DFT results

Ga2AlN3 (space group Cmc21) was studied in DFT (r2SCAN), where its magnetization M equals 0.0 μ_B/atom. intermetallic Y$_{4}$Cd$_{3}$In(01$\bar{1}$2) surface (space group R$\bar{3}$m, no. 166) was studied in DFT (r2SCAN), where its WF equals 3.4 eV. Within r2SCAN+rVV10, intermetallic Sc$_{2}$PtSn (space group Fm$\bar{3}$m, no. 225) is found to have a heat of formation of -0.9 eV per atom. sodium copper sulfide (NaCuS$_{2}$) (space group Pnnm, no. 58) was studied in DFT (r2SCAN), where its magnetization M equals 0.0 μ_B/atom.